## gaseous Sc(OH)(OEt)2, name: diethoxo(hydroxo)scandium
ωB97M-V//ωB97X-D3(BJ) results
O 2p share of the orbital emptied by vertical ionization: 75 %
C 2p share of the orbital emptied by vertical ionization: 14 %
H 1s share of the orbital emptied by vertical ionization: 6 %
root-mean-square radius of the orbital emptied by vertical ionization: 2.2 Å

## gaseous WO2(OtBu)2, name: bis(tert-butoxo)dioxotungsten
ωB97M-V//ωB97X-D3(BJ) results
O 2p share of the orbital emptied by vertical ionization: 97 %
root-mean-square radius of the orbital emptied by vertical ionization: 1.7 Å